Computed values

1. ScZr3In3, (0001) slab, about 12 Å thick (on the ordered crystal's own axes): HISS workfunction 3.94 eV
2. MnNiSn (F-43m, #216), (110) face, 10.2 Å film: optB86b-vdW workfunction 4.45 eV
3. ZrPd2Zn2 (P4/mbm, #127), (100) face, 11.0 Å film: BEEF-vdW workfunction 4.64 eV
4. CrAl3 (P63/mmc, #194), (0001) face, 6.8 Å film: r2SCAN meta-GGA (remark: doubtful) workfunction 4.27 eV
5. Ti3Cu2Al4 (C2/m), (010) surface, 8.5 Å film: DFT (PBEsol) workfunction 4.53 eV
6. YCu4P2 (P42/mnm, #136), (001) face, 3.7 Å film: r2SCAN+SOC workfunction 3.56 eV
7. La5PtZn4 (P4/mmm, #123), (101) face, 14.5 Å film: r2SCAN meta-GGA workfunction 3.07 eV
8. BaCuSi (P213), (001) surface, 13.1 Å film: OFR2 workfunction 2.81 eV
9. Mg3Sc4Hf (P4/mmm, #123), (110) face, 9.1 Å film: HSE06 hybrid DFT workfunction 3.29 eV
10. Fe2PdNi2 (P4/mbm), (100) surface, 10.1 Å film: r2SCAN meta-GGA workfunction 4.25 eV
11. Al2C (P63/mmc), (10-10) surface, 13.5 Å film: rVV10 (remark: doubtful) workfunction 3.47 eV
12. Ba8Ca (I4/mmm, #139), (100) face, 6.4 Å film: HSE06 hybrid DFT workfunction 2.32 eV
13. PdAuIn2 (P4/mmm, #123), (110) face, 9.4 Å film: DFT (PBEsol) (remark: doubtful: the k-mesh, or the interpolation on it, may be too coarse) workfunction 4.46 eV
14. Zr3TiN4 (I4/mmm), (100) surface, 4.5 Å film: HSE06 hybrid DFT workfunction 2.36 eV
15. Nb5Te4 (I4/m, #87), (101) face, 10.3 Å film: DFT (PBEsol) workfunction 3.99 eV
16. YZr5N6 (C2/m, #12), (010) face, 14.6 Å film: HSE06 hybrid DFT workfunction 2.48 eV
17. HfPd2Sn, (110) slab, about 9 Å thick, with Zr for the outermost Hf: HSE06 hybrid DFT workfunction 4.07 eV
18. AgZnGa, (11-20) film, about 9 Å thick, with Li for the outermost Ag: DFT (PBEsol) workfunction 3.73 eV
19. Mg2ScPd2 (P-3m1), (10-10) surface, 11.7 Å film: r2SCAN meta-GGA workfunction 3.85 eV
20. ScAu3 (Pmmn, #59), (100) face, 4.8 Å film: DFT-LDA workfunction 4.86 eV
21. BaSbAs (P3m1, #156), (11-20) face, 9.6 Å film: DFT-LDA workfunction 3.69 eV
22. Ta3Nb8 (C2/m, #12), (001) face, 6.2 Å film: HSE06 hybrid DFT workfunction 3.69 eV
23. Au3Cu2 (I4/mmm), (110) surface, 8.0 Å film: r2SCAN+D3(BJ)+SOC workfunction 5.00 eV
24. Ru5Pt (P-6m2, #187), (11-20) face, 6.8 Å film: DFT-LDA workfunction 4.78 eV